Simulation summary

2,2,6,6-tetramethyl-3,5-heptanedione (enol) adsorbed on bare W(110), not dissociated, surface concentration 0.67E14 cm-2 | rev-vdW-DF2 | shortest O-W bond length between adsorbate and surface 2.01 angstrom